Calculated properties

C14H14CuN8O12 [P-1]
functional: r2SCAN+rVV10
mean Bader atomic volume of copper: 9.8 Å³
mean Bader atomic volume of carbon: 9.4 Å³
mean Bader atomic volume of oxygen: 15.2 Å³
mean Bader atomic volume of nitrogen: 10.1 Å³
mean Bader atomic volume of hydrogen: 3.7 Å³

rubidium cobalt titanium sulfide Rb2CoTiS4 [Fddd]
functional: r2SCAN+rVV10
E_form: -1.34 eV atom⁻¹